r2SCAN with spin–orbit coupling run on orthorhombic BaLu2O4 (Pnma, No. 62), hole transport finished: S at carrier concentration 1e+18 cm⁻³ and T = 900 K = 809 uV/K, S at carrier concentration 1e+19 cm⁻³ and T = 900 K = 611 uV/K, S at carrier concentration 1e+20 cm⁻³ and T = 900 K = 413 uV/K, S at carrier concentration 1e+21 cm⁻³ and T = 900 K = 219 uV/K